{"formula": "AlH(Me-amd)/Ru(0001)", "case": "Me-amd: N,N'-dimethylacetamidinate", "xc": "rev-vdW-DF2", "remark": "this method missed its lab check", "formation energy ΔE_f with respect to solid aluminum and gaseous CH4, NH3 and H2 [eV]": 1.01}